Calculated properties

Within r²SCAN, a single strontium impurity atom in Hf$_{6}$C$_{5}$N (space group C2/m) is found to have an enthalpy of solution of Sr substituting for Hf of 3.43 eV, a solution energy of Sr on the Hf site at saturation of 3.72 eV and a Sr_Hf defect relaxation volume ΔV$_{rel}$ of 10.5 Å^3.